First-principles data

At the r2SCAN+rVV10 level, an O vacancy near the interface of amorphous Al2O3 on monolayer MoS2 (5.3 Å into the amorphous Al2O3 from interface 2, at a site bonded to 3 Al) (remark: one site in one model; shallow levels aren't counted; a nearby site is lower; a lower state of another sort isn't counted; a lower structure may be missing) shows an energetically favored charge state across the whole bandgap of monolayer (ML) MoS2 of 2 e.